Computed values

HSE06 on r2SCAN geometries predicts that an O atom (bonded to 3 In; 3.61 Å from the defect) at an O vacancy (charge +2; the missing O was bonded to 2 In, 1 Ga and 1 Zn; nearest metals Ga at 1.6 Å, Zn at 2.1 Å, In at 2.6 Å, In at 2.8 Å and Zn at 3.4 Å) in amorphous oxide with a metal composition of In:Ga:Zn = 2:1:2 (remark: such values missed their lab check; a learned potential made the glass) has a C_Q(¹⁷O) of 4.03 MHz.
B3LYP-D4/C-PCM gives the intermediate in the aqueous cleavage of the Si-O bond of Si(CH3)(OH)2-OSiH3 (a cluster model of a low-k organosilicate) by F⁻ (6 further explicit waters, etchant at 1 mol/L, associative path; at this point: adduct) a length of the Si–O bond to the leaving group of 1.806 Å, a new Si–F bond length of 1.776 Å and an angle between the newly formed bond and the leaving-group bond of 172 deg.
RPBE//r2SCAN+rVV10 predicts that the reaction Zr* + F* + Hdmae(g) → Zr(dmae)* + HF(g) (dmae = 2-dimethylaminoethoxide) at the added Zr atom (originally bonded to 6 F) on β-ZrF4(100) slab with one ZrF4 unit added (periodic surface cell, 1.54 nm² in area) (remark: not checked against measurements) has a reaction energy for uptake of the ligand of -0.38 eV.
r2SCAN on HSE06 geometries predicts that Mn on Ga's site next to interstitial H in wurtzite GaN (space group P63mc) (charge +1, spin 2, about Cs symmetry, nucleus: Mn with 4 N at 1.89 to 2.43 Å, 1 H at 1.94 Å and 2 Ga at 2.72 Å, part of the defect and with the most spin) (remark: not checked against measurements) has an e²Qq/h (⁵⁵Mn) of -80.0 MHz.